Calculated properties

crystal, case, method, remark, result
α-cristobalite SiO2(101) with a single-silanol density of 4.9 nm⁻², "band of the O-H stretch of OH bonded to Hf (one mode per cell) at the reacting site after the step Hf-O-H* + ZrCl4 → Hf-O-ZrCl3* + HCl (earlier: HfCl4 binds at O-H and loses Cl as HCl, then H2O replaces the grafted group's Cl with OH, releasing HCl (three times)), 1.6 nm² cell", GGA-PBEsol, not checked against measurements; the product may have lower forms, absolute IR intensity A per cell (E-field perpendicular to the surface) 35 km/mol
am-InGaZnO4, "O atom (of a hydroxyl; neighbours In at 2.15 Å (which has 6 O), Zn at 2.25 Å (5 O), In at 2.31 Å (6 O); H at 0.975 Å; 0.97 Å from the defect) at interstitial H (charge -1; as a hydroxyl; nearest metals Ga at 2.7 Å, In at 2.8 Å, In at 2.8 Å, Zn at 2.9 Å and In at 2.9 Å)", LAK on r2SCAN geometries, "such values missed their lab check; a learned potential made the glass; it may ionize in a larger cell; metals trap two of the electrons, and in HSE06 such forms are almost never as stable as charge +1", oxygen-17 quadrupolar coupling C_Q -5.92 MHz; quadrupole asymmetry parameter η 0.48